Simulation summary

According to hybrid DFT (HSE06), the (112̄0) surface plane of InSn₂Te₃ (space group P3̄m1, no. 164) (d_slab = 6.6 Å) (remark: doubtful: it includes the strain energy of another functional's geometry) has an E_surf of 0.3 J/m².

According to DFT (PBEsol), the (0001) surface plane of AuPt₂ (space group P3̄m1, no. 164) (d_slab = 13.9 Å) has an E_surf of 1.7 J/m².

At the PET-OMAD-S (machine-learned potential) level, the (100) surface plane of AuBaGa₂Mg (space group Imm2, no. 44) (d_slab = 6.7 Å) shows an E_surf of 0.8 J/m².

According to DFT (r2SCAN), the (0001) surface plane of Ga₂Mg (space group P6₃/mmc, no. 194) (d_slab = 6.8 Å) (remark: doubtful: the cells may differ in a second way, such as a distortion that only some of them made, so their differences needn't come from the stated change) has an E_surf of 1.4 J/m².

According to DFT (r2SCAN), the (110) surface plane of CoPt₃ (space group Pmmm, no. 47) (d_slab = 8.8 Å) has an E_surf of 1.7 J/m².

According to hybrid DFT (HSE06), the (110) surface plane of Ca₅Ga (space group P4/mmm, no. 123) (d_slab = 10.6 Å) (remark: doubtful: it includes the strain energy of another functional's geometry) has an E_surf of 0.5 J/m².

According to PET-MAD-S 1.6 (machine-learned potential), the (101) surface plane of Nb₄Ta₅Zr (space group P4/mmm, no. 123) (d_slab = 9.7 Å) has an E_surf of 2.5 J/m².

According to DFT (r2SCAN), the (112̄0) surface plane of ordered Cd₀.₅Hg₀.₅S (space group R3m, no. 160) (d_slab = 6.2 Å) has an E_surf of 0.4 J/m².

According to HSE12, the (110) surface plane of AlGa₂Ni₃ (space group P4/mmm, no. 123) (d_slab = 4.0 Å) (remark: doubtful: it includes the strain energy of another functional's geometry) has an E_surf of 1.5 J/m².

According to HSEsol, the (010) surface plane of CuHgIS (space group Pna2₁, no. 33) (d_slab = 8.3 Å) (remark: doubtful: it includes the strain energy of another functional's geometry) has an E_surf of 0.3 J/m².

At the PET-OMat-S (machine-learned potential) level, the (110) surface plane of Al₂MnPd (space group P4/mmm, no. 123) (d_slab = 6.0 Å) shows an E_surf of 1.5 J/m².

According to vdW-DF3-opt2, the (100) surface plane of MoTa₃W₂ (space group P2/m, no. 10) (d_slab = 5.6 Å) (remark: doubtful: it includes the strain energy of another functional's geometry) has an E_surf of 3.4 J/m².